DFT results

When Ir$_{3}$ScB$_{4}$ (P6$_{3}$/m) is calculated with r2SCAN, the crystal density is 12.84 g/cc, the energy above the lowest-energy combination of other phases is -44 meV atom⁻¹, the cohesive energy E$_{c}$ is 6.90 eV/atom and the total density of states (TDOS) at E$_{F}$ is 0.11 per eV per atom.
We ran r2SCAN on BePa$_{2}$B$_{10}$ (P4/mmm) and found that its crystal density is 7.77 g/cc, its energy above the lowest-energy combination of other phases is 40 meV atom⁻¹, its cohesive energy E$_{c}$ is 6.48 eV/atom and its total density of states (TDOS) at E$_{F}$ is 0.33 per eV per atom.
We ran r2SCAN on phosphorus (I2$_{1}$3) and found that its crystal density is 2.64 g/cc and its cohesive energy E$_{c}$ is 3.33 eV/atom. When P (phase not stated) is measured, the cohesive energy is 3.43 eV per atom (0 K). When P (white (cubic), I-43m) is measured, the density is 1.82 g/cm³.
When VTaRbO$_{5}$F (Cc) is calculated with r2SCAN, the crystal density is 4.99 g/cc, the energy above the lowest-energy combination of other phases is 134 meV atom⁻¹ and the cohesive energy E$_{c}$ is 5.91 eV/atom.
We ran r2SCAN on CuSc6N4 (I4/mmm) and found that its crystal density is 4.37 g/cc, its energy above the lowest-energy combination of other phases is 37 meV atom⁻¹, its cohesive energy E$_{c}$ is 5.91 eV/atom and its total density of states (TDOS) at E$_{F}$ is 0.25 per eV per atom.
When NiZnAl4 (P4/mmm) is calculated with r2SCAN, the crystal density is 4.01 g/cc, the energy above the lowest-energy combination of other phases is 8 meV atom⁻¹, the cohesive energy E$_{c}$ is 3.68 eV/atom and the total density of states (TDOS) at E$_{F}$ is 0.29 per eV per atom.
We ran r²SCAN+rVV10 on SnOsRuZr (F$\bar{4}$3m) and found that its crystal density is 12.49 g/cc, its energy above the lowest-energy combination of other phases is 23 meV atom⁻¹ and its cohesive energy E$_{c}$ is 6.68 eV/atom.
We ran r2SCAN on dihafnium sulfide (P6$_{3}$/mmc) and found that its crystal density is 11.15 g/cc, its energy above the lowest-energy combination of other phases is -41 meV atom⁻¹, its cohesive energy E$_{c}$ is 6.44 eV/atom and its total density of states (TDOS) at E$_{F}$ is 0.37 per eV per atom. Experimentally, it has a density of 11 g/cm³ (x-ray).
When Cd$_{2}$YBaLi$_{3}$Sb$_{4}$ (P3m1) is calculated with r2SCAN, the crystal density is 5.39 g/cc, the energy above the lowest-energy combination of other phases is 52 meV atom⁻¹ and the cohesive energy E$_{c}$ is 2.91 eV/atom.
We ran r²SCAN+D4 on Pt$_{6}$SbAsTe$_{2}$ (R3m) and found that its crystal density is 13.37 g/cc, its energy above the lowest-energy combination of other phases is 56 meV atom⁻¹ and its total density of states (TDOS) at E$_{F}$ is 0.35 per eV per atom.
When copper(I) perrhenate (Cmcm) is calculated with r²SCAN+U, the crystal density is 6.20 g/cc and the energy above the lowest-energy combination of other phases is 10 meV atom⁻¹. Measurements on CuReO4 (phase not stated) find a density of 5.7 g/cm³.
When LaMo6Se8 (R-3) is calculated with r2SCAN, the crystal density is 7.00 g/cc, the energy above the lowest-energy combination of other phases is -16 meV atom⁻¹, the cohesive energy E$_{c}$ is 4.76 eV/atom and the total density of states (TDOS) at E$_{F}$ is 0.51 per eV per atom.